r2SCAN run on NaLuO₂ [R-3m] finished: electronic permittivity by r2SCAN = 3.42
r2SCAN run on Zr(HPO₃)₂ [P-3m1] finished: electronic permittivity by r2SCAN = 3.03
r2SCAN run on chalcopyrite CuAlS₂ finished: electronic permittivity by r2SCAN = 5.92
r2SCAN run on SbB3O6 [C2] finished: electronic permittivity by r2SCAN = 3.25
r2SCAN run on r-BN finished: electronic permittivity by r2SCAN = 3.85; vs experimental value: BN (phase not stated): electronic permittivity 4.5